With DFT-PBEsol, we obtain for magnesium incorporated on the zinc sublattice in HfPd9Zn2 in P4/mmm, no. 123 (substitution level 1/4) a mean density of states in a window of roughly ±0.4 eV centred on E_F of 0.795 states/eV per atom.

Calculations on yttrium monosilicide in P21/m, no. 11 with DFT-HSE06 yield a K_0 of 95 GPa.